{"formula": "tetragonal IrCuAl₆", "sg": "P4/mmm, tetragonal", "xc": "WC", "calculated E_gap [eV]": 0.00}